r2SCAN predicts that the (0001) surface of Pd3Cu [P63/mmc] (11.1 Å film) has an average nearest-neighbor distance of 2.678 Å, a vertical distance between the film's topmost and bottommost nuclei of 8.944 Å and a smallest interatomic separation of 2.670 Å.

r2SCAN predicts that a (1 0 0)-oriented surface of AuInSr [Pnma] (11.5-Å-thick slab) has an average nearest-neighbor distance of 2.947 Å, a vertical distance between the film's topmost and bottommost nuclei of 11.13 Å and a smallest interatomic separation of 2.716 Å.